Tl2Ag2SnS4 (Ibam); HSE06; theoretical least direct gap 2.52 eV
Ti(TeO3)2 (P3); HSE06; theoretical least direct gap 4.30 eV
ZnTe (P6422); HSE06; theoretical least direct gap 1.44 eV [observed: ZnTe (F-43m): band gap 2.3 eV (bulk)]
AgBi2KSe4 (R-3m, rhombohedral); r²SCAN; theoretical least direct gap 1.42 eV
NaOH (Pbcm); HSE06; theoretical least direct gap 5.51 eV
AgCl6CsSi (P-42_1m, tetragonal); r²SCAN+rVV10; theoretical least direct gap 3.23 eV
FeNiO4V (P4_122, tetragonal); r²SCAN+U; theoretical least direct gap 1.17 eV
GdO6Sr2Ta (I4/m, tetragonal); HSE06; theoretical least direct gap 5.26 eV
Cr3O8 (Pnnm, orthorhombic); r²SCAN+U; theoretical least direct gap 0.38 eV
CCaN2 (R-3m, rhombohedral); r²SCAN+rVV10; theoretical least direct gap 4.76 eV
MnO5V2 (C2/c, monoclinic); r²SCAN+U; theoretical least direct gap 1.15 eV
RhSSn (P2_1/c, monoclinic); HSE06; theoretical least direct gap 0.91 eV